Formula & System & Method & Remark & ΔE of ligand uptake [eV] \\
\hline
LaF$_{3}$(0001) & reaction LaH2* + F* + SiH4(g) → LaH3* + SiH3F(g) at a top La atom (originally bonded to 9 F), surface area of 1.33 nm² per cell & r²SCAN+rVV10 & not checked against measurements & 1.27 \\
FeCl$_{2}$(10-14) & reaction Fe* + PMe3(g) → Fe(PMe3)* at a top Fe atom (originally bonded to 5 Cl), surface area of 1.50 nm² per cell & r²SCAN+rVV10 & not checked against measurements & -1.35 \\
fluorinated (-111)-oriented slab of monoclinic ZrO$_{2}$ with 18.0 × 10¹⁴ fluorine atoms per cm² & reaction ZrCl2* + F* + HCl(g) → ZrCl3* + HF(g) at a top Zr atom (originally bonded to already come out onto the surface, 6.4 Å from its site, and has 6 F), restructured surface, 1.33 nm² supercell & ωB97M-V//r²SCAN+rVV10 & not checked against measurements; the surface has many rebuilt forms, and lower ones may exist; the surface is metastable, as it has a lower form & 0.26 \\
amorphous HfF4 & reaction HfH* + F* + H2(g) → HfH2* + HF(g) at a top Hf atom (originally bonded to 6 F), 1.39 nm² cell & HSE06-D3(BJ)//r²SCAN+rVV10 & not checked against measurements; one site of one small amorphous model & 1.56 \\
fluorinated β-Ga$_{2}$O$_{3}$(010) with 11.6×10¹⁴ F/cm² & reaction Ga(tfac)* + F* + Htfac(g) → Ga(tfac)2* + HF(g) (tfac = trifluoroacetylacetonate) at a top Ga atom (originally bonded to 3 F and 2 O), surface area of 1.37 nm² per cell & HSE06-D3(BJ)//r²SCAN+rVV10 & not checked against measurements; a state may be metastable; the surface is metastable, as it has a lower form & 0.28 \\
CuI(110) & reaction Cu* + pyridine(g) → Cu(py)* (py = pyridine) at a top Cu atom (originally bonded to 3 I), surface area of 1.52 nm² per cell & ωB97M-V//r²SCAN+rVV10 & not checked against measurements; includes a rearrangement of the surface & -0.93 \\
a-Al$_{2}$O$_{3}$ surface, no adsorbates & reaction Al(OCH3)2* + CH3OH(g) → Al(OCH3)3* + H* (on O) at a top Al atom (originally bonded to 3 O), surface area of 1.11 nm² per cell & r²SCAN+rVV10 & not checked against measurements; one patch of a glass that a learned potential made & -0.93 \\
a-HfO$_{2}$ surface, no adsorbates & reaction Hf(tfac)* + Htfac(g) → Hf(tfac)2* + H* (on O) (tfac = trifluoroacetylacetonate) at a top Hf atom (originally bonded to 5 O), surface area of 1.19 nm² per cell & HSE06-D3(BJ)//r²SCAN+rVV10 & not checked against measurements; a state may be metastable; crowded by its periodic images; one patch of a glass that a learned potential made & -1.79 \\
fluorinated rutile SnO2(110), with 9.3 F per nm² & reaction Sn(CH3)3* + F* + CH4(g) → Sn(CH3)4* + HF(g) at a top Sn atom (originally bonded to 5 O and 1 F), 1.29 nm² cell & rev-vdW-DF2//r²SCAN+rVV10 & not checked against measurements; a state may be metastable; sensitive to the slab's thickness; the last uptake includes an O atom's return to its site & 2.44 \\
α-AlF$_{3}$ (01-12) surface with one additional AlF$_{3}$ unit on it & reaction AlH2* + F* + H2(g) → AlH3* + HF(g) at the added Al atom (originally bonded to 5 F), surface area of 1.92 nm² per cell & HSE06-D3(BJ)//r²SCAN+rVV10 & not checked against measurements; a state may be metastable & 2.11 \\
InF$_{3}$(01-12) & reaction In* + F* + CH4(g) → In(CH3)* + HF(g) at a top In atom (originally bonded to 6 F), surface area of 1.17 nm² per cell & rev-vdW-DF2//r²SCAN+rVV10 & not checked against measurements & 1.35 \\
β-ZrF$_{4}$(100) slab & reaction Zr* + CH3CN(g) → Zr(CH3CN)* at a top Zr atom (originally bonded to 6 F), surface area of 1.54 nm² per cell & HSE06-D3(BJ)//r²SCAN+rVV10 & not checked against measurements & -1.49 \\
Sc$_{2}$O$_{3}$ (bixbyite), (111) surface, no adsorbates & reaction Sc(acac)* + Hacac(g) → Sc(acac)2* + H* (on O) at a top Sc atom (originally bonded to 5 O), surface area of 1.67 nm² per cell & rev-vdW-DF2//r²SCAN+rVV10 & not checked against measurements; a state may be metastable & -1.48 \\
fivefold site of GaF$_{3}$(01-12) & reaction Ga* + F* + CH4(g) → Ga(CH3)* + HF(g) at a top Ga atom (originally bonded to 5 F), surface area of 2.01 nm² per cell & rev-vdW-DF2//r²SCAN+rVV10 & not checked against measurements; a state may be metastable & 1.39 \\
MgF2(110) & reaction Mg(NMe2)* + F* + Ga(NMe2)3(g) → Mg(NMe2)2* + GaF(NMe2)2(g) at a top Mg atom (originally bonded to 5 F), 1.58 nm² cell & HSE06-D3(BJ)//r²SCAN+rVV10 & not checked against measurements; a state may be metastable & 1.99 \\
HfF$_{4}$(100) with one added HfF$_{4}$ unit & reaction Hf(acac)* + F* + Hacac(g) → Hf(acac)2* + HF(g) at the added Hf atom (originally bonded to 6 F), surface area of 1.52 nm² per cell & ωB97M-V//r²SCAN+rVV10 & not checked against measurements & -0.66 \\
fluorinated wurtzite ZnO(10-10), with 11.9 F per nm² & reaction Zn* + F* + Zn(C2H5)2(g) → Zn(C2H5)* + ZnF(C2H5)(g) at a top Zn atom (originally bonded to 4 F and 1 O), 1.34 nm² cell & HSE06-D3(BJ)//r²SCAN+rVV10 & not checked against measurements; the surface is metastable, as it has a lower form & 0.29 \\
In$_{2}$O$_{3}$ (bixbyite), (111) surface, no adsorbates & reaction InCl3* + NMe3(g) → InCl3(NMe3)* at a top In atom (originally bonded to 5 O), surface area of 1.78 nm² per cell & ωB97M-V//r²SCAN+rVV10 & not checked against measurements; a state may be metastable; the last uptake includes an O atom's return to its site & -0.92 \\
ScF$_{3}$(100) surface at a six-coordinate site & reaction Sc* + F* + HCl(g) → ScCl* + HF(g) at a top Sc atom (originally bonded to 6 F), surface area of 1.62 nm² per cell & HSE06-D3(BJ)//r²SCAN+rVV10 & not checked against measurements & 0.04 \\
SnF$_{4}$(001) & reaction Sn(PMe3)* + PMe3(g) → Sn(PMe3)2* at a top Sn atom (originally bonded to 6 F), surface area of 1.65 nm² per cell & RPBE//r²SCAN+rVV10 & not checked against measurements; a state may be metastable & 0.42 \\
a-AlOF & reaction Al(CH3)* + F* + CH4(g) → Al(CH3)2* + HF(g) at a top Al atom (originally bonded to 4 F and 2 O), restructured surface, 1.39 nm² supercell & rev-vdW-DF2//r²SCAN+rVV10 & not checked against measurements; a state may be metastable; one site of one small amorphous model & 2.88 \\
SrF$_{2}$(111) & reaction SrH* + F* + H2(g) → SrH2* + HF(g) at a top Sr atom (originally bonded to 7 F), surface area of 1.29 nm² per cell & HSE06-D3(BJ)//r²SCAN+rVV10 & not checked against measurements & 2.32 \\
amorphous SiO$_{2}$ with 4.1 F/nm² & reaction Si* + F* + Si(CH3)3(OCH3)(g) → Si(OCH3)* + SiF(CH3)3(g) at a top Si atom (originally bonded to 3 O and 1 F), surface area of 1.45 nm² per cell & HSE06-D3(BJ)//r²SCAN+rVV10 & not checked against measurements; one patch of a glass that a learned potential made & -0.24 \\
MgCl2(10-14) & reaction Mg* + Cl* + CH3OH(g) → Mg(OCH3)* + HCl(g) at a top Mg atom (originally bonded to 5 Cl), 1.56 nm² cell & RPBE//r²SCAN+rVV10 & not checked against measurements & 0.36 \\